Simulation summary

Q: What does HSEsol give for MgCs₂As₂ [Cmcm]?
A: The total magnetic moment per atom is 0.00 Bohr magnetons per atom.

Task: estimate the r2SCAN+U result for V₃CoO₆ [P1].
Answer: total magnetic moment per atom 0.20 Bohr magnetons per atom

Task: estimate the HSEsol result for AuKTe₂ [P4/mbm].
Answer: total magnetic moment per atom 0.00 Bohr magnetons per atom

Q: What does r2SCAN+rVV10 give for Ag₂BaSe₂ [P3̄m1]?
A: The total magnetic moment per atom is 0.00 Bohr magnetons per atom.

Task: estimate the r²SCAN result for ZnMgSc₂Si₂ [Immm].
Answer: total magnetic moment per atom 0.00 Bohr magnetons per atom

Task: estimate the r2SCANh result for HfZnTeO₆ [P4₂nm].
Answer: total magnetic moment per atom 0.00 Bohr magnetons per atom

Task: estimate the GGA-PBE result for Sr₃P₂ [P3̄m1].
Answer: total magnetic moment per atom 0.00 Bohr magnetons per atom

Task: estimate the r2SCAN+rVV10 result for EuNaO₂ [R3̄m] (remark: the magnetic order is undecided).
Answer: total magnetic moment per atom 1.50 Bohr magnetons per atom

Task: estimate the r²SCAN result for LiCs₃BS₄ [P1̄].
Answer: total magnetic moment per atom 0.00 Bohr magnetons per atom

Task: estimate the GGA-PBE result for MnTl₂CsS₄ [Amm2].
Answer: total magnetic moment per atom 0.25 Bohr magnetons per atom

Task: estimate the GGA-PBE result for NbNaO₃ [P2/m].
Answer: total magnetic moment per atom 0.00 Bohr magnetons per atom

Task: estimate the r²SCAN result for PbPd₆Nd [P4/mmm] (remark: 4f moments left out).
Answer: total magnetic moment per atom 0.00 Bohr magnetons per atom

Task: estimate the r²SCAN result for In₂PdS₄ [I4/m].
Answer: total magnetic moment per atom 0.00 Bohr magnetons per atom

Q: What does HSEsol give for Mg₂Cs₂Te₃ [C2/m]?
A: The total magnetic moment per atom is 0.00 Bohr magnetons per atom.

Task: estimate the r²SCAN result for NaAcRe2O6 [Pmma].
Answer: total magnetic moment per atom 0.00 Bohr magnetons per atom

Task: estimate the HSE result for Cu2Ni2MnF10 [P42/mnm].
Answer: total magnetic moment per atom 0.00 Bohr magnetons per atom

Q: What does r2SCAN+rVV10 give for Si₃As₄Te₃ [R3m]?
A: The total magnetic moment per atom is 0.00 Bohr magnetons per atom.

Q: What does r²SCAN give for Cu₃Pt₂Na [P6/mmm]?
A: The total magnetic moment per atom is 0.00 Bohr magnetons per atom.

Task: estimate the r²SCAN result for monoclinic Pr₂O₃ (remark: 4f moments left out).
Answer: total magnetic moment per atom 0.00 Bohr magnetons per atom

Q: What does GGA-PBE give for CaBeF4 [I41/amd]?
A: The total magnetic moment per atom is 0.00 Bohr magnetons per atom.

Q: What does r²SCAN give for Co₃B₂O₆ [R3c]?
A: The total magnetic moment per atom is 0.00 Bohr magnetons per atom.

Q: What does r²SCAN give for Ru₃W₃Ti₂ [P4/mmm]?
A: The total magnetic moment per atom is 0.00 Bohr magnetons per atom.

Task: estimate the r²SCAN result for Au₄LiNa [F4̄3m].
Answer: total magnetic moment per atom 0.00 Bohr magnetons per atom

Task: estimate the r2SCAN+rVV10 result for Ru₄FeMgSb₂ [I4₁/amd].
Answer: total magnetic moment per atom 0.51 Bohr magnetons per atom

Task: estimate the r²SCAN result for AlF₃ [I4̄2d].
Answer: total magnetic moment per atom 0.00 Bohr magnetons per atom

Q: What does r2SCAN+U give for MnO₂H [Cmc2₁]?
A: The total magnetic moment per atom is 0.00 Bohr magnetons per atom.

Task: estimate the PBE0 result for Hf₂Sr₂BaO₇ [I4/mmm].
Answer: total magnetic moment per atom 0.00 Bohr magnetons per atom

Task: estimate the r2SCAN+U+rVV10 result for FeMnCl₆ [P1] (remark: the magnetic order is undecided).
Answer: total magnetic moment per atom 0.00 Bohr magnetons per atom

Task: estimate the r²SCAN result for KLiS2O7 [P1].
Answer: total magnetic moment per atom 0.00 Bohr magnetons per atom

Q: What does r2SCAN+U+rVV10 give for CrAlF₆ [Fm3̄m]?
A: The total magnetic moment per atom is 0.00 Bohr magnetons per atom.

Q: What does r²SCAN give for VTcB2 [Amm2]?
A: The total magnetic moment per atom is 0.00 Bohr magnetons per atom.

Q: What does r²SCAN give for SrNb2O6 [P-31m]?
A: The total magnetic moment per atom is 0.00 Bohr magnetons per atom.